Simulation summary

ZnFeCr$_4$S$_8$ in F-43m, no. 216 by PBE (remark: not the ground state; doubtful) → density of states within about 0.4 eV of the Fermi level 0.407 states/eV per atom, spin polarisation near the Fermi level -21.67 %
Sr2FeO3F in P4/nmm, no spin by WC (remark: doubtful) → density of states within about 0.4 eV of the Fermi level 0.582 states/eV per atom
AuAgSn$_2$ in P3m1, no. 156, on the lattice of AuCuSn2 by PBEsol → density of states within about 0.4 eV of the Fermi level 0.307 states/eV per atom
CrMoN$_2$ in Cc, no. 9 by PBE (remark: doubtful) → density of states within about 0.4 eV of the Fermi level 0.527 states/eV per atom
WTi$_2$VO$_8$ in Pmmm, no. 47, -0.5% uniaxial strain along [100] by PW91 → density of states within about 0.4 eV of the Fermi level 0.475 states/eV per atom, spin polarisation near the Fermi level 56.50 %, largest spin moment on one atom 1.295 μB, energy relative to the unstrained cell 0.251 meV/atom, uniaxial stress, positive in tension -1.462 GPa
cobalt(II,III) sulfide in Fd-3m, no. 227, -1% biaxial strain in the (001) plane by PBE → density of states within about 0.4 eV of the Fermi level 0.649 states/eV per atom, energy relative to the unstrained cell 1.898 meV/atom, mean in-plane stress, positive in tension -2.120 GPa
HfTi3Si4 in Pmn21, -1.5% biaxial strain in the (001) plane by r2SCAN (remark: doubtful: the average over energy may be far from the value at the Fermi level itself, and can even change the other way) → density of states within about 0.4 eV of the Fermi level 0.309 states/eV per atom
Ti$_3$Ta$_2$Nb$_3$C$_4$ in P3m1, no. 156, +3.6% biaxial strain in the (0001) plane by TPSS → density of states within about 0.4 eV of the Fermi level 0.754 states/eV per atom
Ir$_3$Co in Cmmm, no. 65 by TPSS → density of states within about 0.4 eV of the Fermi level 1.105 states/eV per atom, largest spin moment on one atom 1.429 μB
MnFePtNi9 in Amm2, +2.4% biaxial strain in the (001) plane by PBEsol (remark: doubtful) → density of states within about 0.4 eV of the Fermi level 1.175 states/eV per atom, spin polarisation near the Fermi level -39.34 %, energy relative to the unstrained cell 14.79 meV/atom
Zr$_3$Al$_3$C$_5$ in P6$_3$/mmc, no. 194, +2% uniaxial strain along [0001] by PBEsol → density of states within about 0.4 eV of the Fermi level 0.095 states/eV per atom, energy relative to the unstrained cell 4.862 meV/atom, uniaxial stress, positive in tension 6.424 GPa
LaGa3 in Pm-3m by LDA+SOC → density of states within about 0.4 eV of the Fermi level 0.514 states/eV per atom